CHCCHCCHCHO* on Ru(0001)
functional: detailed balance with unit sticking on r²SCAN+rVV10//rev-vdW-DF2
remark: the same calculation in rev-vdW-DF2 missed its lab check on binding energies
log10 of the desorption rate constant in s⁻¹ at 200 °C: -54.7
log10 of the desorption rate constant in s⁻¹ at 300 °C: -41.4
log10 of the desorption rate constant in s⁻¹ at 400 °C: -32.1

reaction Ti(N(CH3)2)2Cl2(g) + 11/6 [AlCl3]2(g) + 9/2 H2(g) → Al3Ti(s) + 2/3 AlCl3(g) + 2 CH3NCH2(g) + 11 HCl(g)
functional: ωB97M-V with measured sublimation enthalpies and rev-vdW-DF2's formation energy of the solid
remark: this method missed its lab check
change in enthalpy on reaction, ΔH, at 298 K: 15.34 eV

InF3(01-12), reaction In* + 3 F* + 2 HBr(g) → In vacancy + InFBr2(g) + 2 HF(g) at a top In atom (originally bonded to 6 F), 1.17 nm² cell
functional: RPBE//r²SCAN+rVV10
remark: r2SCAN+rVV10 missed its lab check on which materials etch
overall reaction energy, normalised to the number of atoms removed: 1.74 eV

β-silicon nitride (space group P6₃/m), Ti interstitial, net spin 3 μB at charge +1 and 2 μB at charge 0
functional: HISS + one-dimensional multiphonon theory with HSE06 coupling
remark: one charge is never the lowest (negative U); the carrier changes its orbital on the way; from an extrapolated curve; other routes probably dominate; such values missed their lab check badly, and real capture can be far faster
direct multiphonon electron capture cross-section at room temperature, charge state +1: 1.1e-17 cm²